First-principles data

anatase (TiO2), complex formed by an Al-for-Ti substitution and a vacant O site, charge +2, spin 1/2, about C1 symmetry, nucleus: Al with 5 O at 1.77 to 1.86 Å, part of the defect, 5.69 Å from the atom with the most spin by r2SCAN on HSE06 geometries (remark: the defect's images may have set the spin's place; the isotropic part lacks core polarization) -> isotropic hyperfine parameter a for ²⁷Al -0.19 MHz, axial hyperfine coupling constant b of ²⁷Al with A∥ = a + 2b 0.08 MHz
α-Al2O3 (R-3c, no. 167), W in an interstitial position, charge +1, spin 1/2, about Ci symmetry, nucleus: Al with 6 O at 1.83 to 1.98 Å, 3.68 Å from the atom with the most spin, mean of 2 alike by HSE06 hybrid DFT (remark: the isotropic part lacks core polarization) -> isotropic hyperfine parameter a for ²⁷Al 10.3 MHz, axial hyperfine coupling constant b of ²⁷Al with A∥ = a + 2b 0.85 MHz
wurtzite AlN, complex formed by a C-for-N substitution and a vacant N site, charge +3, spin 1/2, about Cs symmetry, nucleus: Al with 3 N at 1.87 to 1.88 Å and 1 C at 2.08 Å, 2.08 Å from the atom with the most spin, mean of 2 alike by DD-PBE0 on HSE06 geometries (remark: the isotropic part lacks core polarization) -> isotropic hyperfine parameter a for ²⁷Al 16.3 MHz, axial hyperfine coupling constant b of ²⁷Al with A∥ = a + 2b 11.9 MHz
baddeleyite-type HfO2, Al-for-Hf substitution, charge 0, spin 1/2, about C1 symmetry, nucleus: Al with 6 O at 1.85 to 2.10 Å, part of the defect, 2.1 Å from the atom with the most spin by r2SCAN on HSE06 geometries (remark: a lower, rearranged state exists; the isotropic part lacks core polarization) -> isotropic hyperfine parameter a for ²⁷Al -15.5 MHz, axial hyperfine coupling constant b of ²⁷Al with A∥ = a + 2b 0.66 MHz
Si-I, complex formed by a substitutional Al impurity and C in an interstitial position, charge 0, spin 1/2, about C2v symmetry, nucleus: Al with 1 C at 1.88 Å and 2 Si at 2.35 Å, part of the defect, 1.88 Å from the atom with the most spin by HSE06 hybrid DFT (remark: the isotropic part lacks core polarization) -> isotropic hyperfine parameter a for ²⁷Al -38.8 MHz, axial hyperfine coupling constant b of ²⁷Al with A∥ = a + 2b 0.92 MHz
4H-SiC (P63mc), Al on Si's site next to interstitial C, 4H polytype, charge 0, spin 1/2, on the quasi-cubic site of Si, about Cs symmetry, nucleus: Al with 5 C at 1.94 to 2.17 Å, part of the defect, 2.17 Å from the atom with the most spin by PBEsol on HSE06 geometries (remark: the isotropic part lacks core polarization) -> isotropic hyperfine parameter a for ²⁷Al -4.57 MHz, axial hyperfine coupling constant b of ²⁷Al with A∥ = a + 2b -0.38 MHz